Computed values

Within PET-MAD-S 1.6 (machine-learned potential), NaSnP (space group P63mc) is found to have a formation energy from the elements of -0.41 eV per atom. Within r²SCAN, TiHfGe2Si2 (space group No. 5) (remark: doubtful: it includes the strain energy of another functional's geometry) is found to have a formation energy from the elements of -0.41 eV per atom. Li4AgAlSn2 (space group No. 12) was studied in GGA-PBEsol, where its formation energy from the elements equals -0.27 eV per atom. Within DFT-LDA, Ga3AsSb2 (space group No. 156) is found to have a formation energy from the elements of -0.18 eV per atom. Within DFT-LDA, SiGe9 (space group No. 160) is found to have a formation energy from the elements of 0.00 eV per atom. An isolated sheet of ZrSSe was studied in r2SCAN+rVV10 (remark: doubtful: it includes the strain energy of another functional's geometry), where its formation energy from the elements equals -1.65 eV per atom. C3Si5 (space group No. 25) was studied in PET-OMat-S (machine-learned potential), where its formation energy from the elements equals 0.48 eV per atom. Within GGA-PBE, Zn2Sn2C3 (space group No. 160) is found to have a formation energy from the elements of 0.98 eV per atom.